compound  symmetry  theory  computed band gap [eV]
K4Ge2SiTe6  P1  DD-r2SCANH with spin-orbit coupling  2.18